First-principles data

| Compound | Case | Functional | Remark | Result |
|---|---|---|---|---|
| wz-AlN with a cation-site Y concentration of 16.7% | (0001)-oriented film at -2% biaxial strain, single Al$_{40}$Y$_8$N$_{48}$ special quasirandom structure, lowest unconstrained polarization-switching path found for 48 formula units | HSE06 on r²SCAN+rVV10 geometries | - | calculated E$_g$ (at the transition state) 4.2 eV |
| MgO in the rock-salt structure with Be occupying 2 of the 16 Mg sites in the cell | lowest arrangement found, stress-free, space group Cc | HSE06 on r²SCAN+rVV10 geometries | not checked against measurements | calculated E$_g$ 6.4 eV |
| Mg-doped m-Hf$_{0.5}$Zr$_{0.5}$O$_2$ (P21/c), 3.12 cat% Mg, with 1.56% compensating O vacancies | 0% biaxial strain relative to the polar phase's (111) plane, lowest-energy orientation for this phase, one Zr$_{16}$Hf$_{15}$MgO$_{63}$ SQS cell | PBEsol | not checked against measurements; the monoclinic phase is strongly distorted | calculated E$_g$ (counting any defect levels) 3.9 eV |
| rock salt ZnO | cell relaxed to zero stress | HSE06 on r²SCAN+rVV10 geometries | this method missed its lab check | calculated E$_g$ 2.9 eV |
| ZB GaN containing 25% strontium and 25% tin (cation basis) | stress-free, Ga$_{24}$Sr$_{12}$Sn$_{12}$N$_{48}$ SQS supercell, one configuration | r²SCAN+rVV10 | the same calculation in HSE06 missed its lab check; a structure has almost no gap, so the k-mesh may be too coarse | calculated E$_g$ (counting any defect levels) 0.0 eV |
| AbA–BcB stacking of bilayer MoSSe with its Se-Mo-S sheets in Se-to-Se contact | site letters run upward through the stack, cations lowercase and anions uppercase | HSE06 on r²SCAN+rVV10 geometries | not checked against measurements | calculated E$_g$ 1.9 eV |
| anatase-type TiO$_2$ containing 1 oxygen vacancy and 2 Ti-site Ga for every 16 formula units | stress-free P2/m cell, most stable atomic arrangement found | DD-PBE0 on r²SCAN+rVV10 geometries | not checked against measurements; its symmetry isn't settled | calculated E$_g$ 3.9 eV |
| polar orthorhombic (Pca21) ZrO2 with Cr on 12.5% of the cation sites and compensating vacancies on 3.12% of the O sites | stress-free, one quasi-random Zr28Cr4O62 cell | HSE06 | not checked against measurements | calculated E$_g$ (counting any defect levels) 3.8 eV |
| t-phase HfO$_2$ (P42/nmc) with 12.5% Cr (cation-site basis) and 3.12% compensating O vacancies (O-site basis) | stress-free, Hf$_{28}$Cr$_4$O$_{62}$ SQS supercell, one configuration | HSE06 | not checked against measurements; the tetragonal cell is distorted, and is tetragonal only on average | calculated E$_g$ (counting any defect levels) 3.4 eV |
| Pca2₁ ZrO$_2$ with 3.12% Cd on cation sites, compensated by vacancies on 1.56% of O sites | σ = 0, Zr$_{31}$CdO$_{63}$ SQS (one configuration), homogeneous P reversal through P4_2/nmc | HSE06 on r²SCAN+rVV10 geometries | - | calculated E$_g$ (at the transition state) 5.1 eV |
| Ge-substituted Hf$_{0.5}$Zr$_{0.5}$O$_2$ with the tetragonal P42/nmc structure and an Ge cation fraction of 6.25% | -2% biaxial strain relative to the polar phase's (111) plane, lowest-energy orientation for this phase, one Hf$_{15}$Zr$_{15}$Ge$_2$O$_{64}$ SQS cell | HSE06 on r²SCAN+rVV10 geometries | not checked against measurements; the tetragonal cell is distorted, and is tetragonal only on average | calculated E$_g$ (counting any defect levels) 5.8 eV |
| wz-GaN with a cation-site Sc concentration of 16.7% | (0001)-oriented film at -3% biaxial strain, single Ga$_{40}$Sc$_8$N$_{48}$ special quasirandom structure, lowest unconstrained polarization-switching path found for 48 formula units | HSE06 on r²SCAN+rVV10 geometries | - | calculated E$_g$ (at the transition state) 3.6 eV |
| anatase-phase TiO$_2$ in which 1 Mg and 2 Ta replace Ti atoms in a cell of 8 formula units | space group Cm, lowest-energy configuration sampled, fully relaxed at zero pressure | DD-PBE0 on r²SCAN+rVV10 geometries | not checked against measurements | calculated E$_g$ 3.7 eV |
| Pca2₁ ZrO$_2$ with 9.38% Mg on cation sites, compensated by vacancies on 4.69% of O sites | stress-free, Zr$_{29}$Mg$_3$O$_{61}$ SQS supercell, one configuration | HSE06 | not checked against measurements; a more distorted form of the stress-free polar phase is lower | calculated E$_g$ (counting any defect levels) 5.2 eV |
| antipolar Pbca HfO$_2$ with cation-site fractions of 12.5% Mo and 6.25% compensating vacancies | stress-free, Hf$_{26}$Mo$_4$O$_{64}$ SQS supercell, one configuration | LDA | not checked against measurements | calculated E$_g$ (counting any defect levels) 1.7 eV |
| rock salt ZnO with uncompensated vacancies on 4.17% of the O sites | stress-free, Zn48O46 cell | HSE06 on r²SCAN+rVV10 geometries | this method missed its lab check | calculated E$_g$ (counting any defect levels) 1.2 eV |
| wurtzite GaN with In on 33.3% of the cation sites | (0001) film at -2% biaxial strain, one quasi-random Ga32In16N48 cell, uniform polarization reversal through the layered hexagonal structure | HSE06 on r²SCAN+rVV10 geometries | - | calculated E$_g$ (at the transition state) 2.2 eV |
| Pca2₁ ZrO$_2$ with 3.12% Sr on cation sites, compensated by vacancies on 1.56% of O sites | (001) film, +2% biaxial strain, one Zr$_{31}$SrO$_{63}$ SQS | HSE06 on r²SCAN+rVV10 geometries | not checked against measurements | calculated E$_g$ (counting any defect levels) 5.0 eV |
| Pca2_1 ZrO$_2$:V with 12.5% V and 3.12% charge-compensating vacancies, both on the cation sublattice | σ = 0, Zr$_{27}$V$_4$O$_{64}$ SQS (one configuration), homogeneous P reversal through P4_2/nmc | HSE06 on r²SCAN+rVV10 geometries | the tetragonal structure is distorted | calculated E$_g$ (at the transition state) 3.1 eV |
| rutile TiO$_2$–GeO$_2$ with (100) superlattice ordering | (m, n) = (3, 1) cation layers, stress σ = 0, space group P2/m | HSE06 on r²SCAN+rVV10 geometries | not checked against measurements | calculated E$_g$ 3.2 eV |
| t-phase Hf$_{0.5}$Zr$_{0.5}$O$_2$ (P42/nmc) with 12.5% Yb (cation-site basis) and 3.12% compensating O vacancies (O-site basis) | stress-free, Hf$_{14}$Zr$_{14}$Yb$_4$O$_{62}$ SQS supercell, one configuration | HSE06 on r²SCAN+rVV10 geometries | not checked against measurements; 4f levels left out | calculated E$_g$ (counting any defect levels) 5.6 eV |
| polar orthorhombic (Pca21) HfO2 | (001) film at +3% biaxial strain, lowest unconstrained path found for polarization reversal in 32 formula units | HSE06 on r²SCAN+rVV10 geometries | - | calculated E$_g$ (at the transition state) 6.2 eV |
| P42/nmc ZrO$_2$ containing 3.12% uncompensated V_O per O site | epitaxially constrained to the polar phase's -2% biaxially strained (001) plane, in its own most stable orientation, Zr$_{32}$O$_{62}$ cell | HSE06 on r²SCAN+rVV10 geometries | not checked against measurements | calculated E$_g$ (counting any defect levels) 1.9 eV |
| AlN (wurtzite), Zn content 8.33% and Ti content 8.33% of cation sites | (0001) film, +3% biaxial strain, one Al$_{40}$Zn$_4$Ti$_4$N$_{48}$ SQS | PBEsol | the same calculation in HSE06 missed its lab check | calculated E$_g$ (counting any defect levels) 1.6 eV |
| P21/c monoclinic phase of Hf$_{0.5}$Zr$_{0.5}$O$_2$ with Si dopants occupying 6.25% of cation sites | +1% biaxial strain relative to the polar phase's (001) plane, lowest-energy orientation for this phase, one Hf$_{15}$Zr$_{15}$Si$_2$O$_{64}$ SQS cell | HSE06 on r²SCAN+rVV10 geometries | not checked against measurements | calculated E$_g$ (counting any defect levels) 5.7 eV |
| α-PbO2-type TiO2 with 2 N for O and 1 O vacancy in 8 formula units | lowest arrangement found, stress-free, space group P1 | HSE06 on r²SCAN+rVV10 geometries | not checked against measurements; the α-PbO2-type cell is partly reconstructed; the α-PbO2-type cell's phonons weren't tested | calculated E$_g$ 3.7 eV |
| 180° domain wall of (010) orientation in Hf$_{0.5}$Zr$_{0.5}$O$_2$ in its polar orthorhombic Pca2_1 structure | with the tetragonal pattern reversed and the polar layers shifted by half a cell, cations ordered in planes that alternate along c, at -2% biaxial strain across the polar axis | HSE06 on r²SCAN+rVV10 geometries | not checked against measurements | calculated E$_g$ (of a single domain, on the supercell's k-mesh) 5.6 eV; calculated E$_g$ (with the walls, on the supercell's k-mesh) 5.0 eV; ΔE$_{VBM}$ relative to a single domain 0.51 eV; ΔE$_{CBM}$ (vs. single domain) -0.18 eV |
| MgO in the rock-salt structure with Be occupying 4 of the 16 Mg sites in the cell | one quasirandom P1 structure, (111) film strained to match the NbN lattice in plane | HSE06 on r²SCAN+rVV10 geometries | not checked against measurements; the rock-salt cell is probably only metastable; the rock-salt cell is far from its ideal form; for one orientation of the dopants | calculated E$_g$ 5.4 eV |
| zinc-blende-type Al$_{0.67}$Sc$_{0.33}$N alloyed with Lu at a cation fraction of 8.33% | stress-free, Al$_{28}$Sc$_{16}$Lu$_4$N$_{48}$ SQS supercell, one configuration | HSE06 on r²SCAN+rVV10 geometries | this method missed its lab check | calculated E$_g$ (counting any defect levels) 3.8 eV |
| tetragonal P42/nmc phase of Hf$_{0.5}$Zr$_{0.5}$O$_2$ with Al (6.25% of cation sites) and Sc (6.25% of cation sites), charge-balanced by vacancies on 3.12% of the O sublattice | stress-free, Hf$_{14}$Zr$_{14}$Al$_2$Sc$_2$O$_{62}$ SQS supercell, one configuration | HSE06 | not checked against measurements; the tetragonal cell is distorted, and is tetragonal only on average | calculated E$_g$ (counting any defect levels) 5.7 eV |
| bilayer of GaSe-type Ga2SSe (Se-Ga-Ga-S from the bottom) on H-MoTe2 in AbA BaaB stacking | bottom-up stacking notation, uppercase anions, strained into a commensurate 1×1 cell | HSE06 on r²SCAN+rVV10 geometries | not checked against measurements | calculated E$_g$ 1.3 eV |
| polar orthorhombic (Pca21) ZrO$_2$ with 12.5% Ce on the cation sites, the dopants filling adjacent cation planes in turn, normal to the b axis | mechanically free, Zr$_{28}$Ce$_4$O$_{64}$ cell, homogeneous polarization reversal along the pathway through the tetragonal polymorph | HSE06 on r²SCAN+rVV10 geometries | - | calculated E$_g$ (at the transition state) 4.0 eV |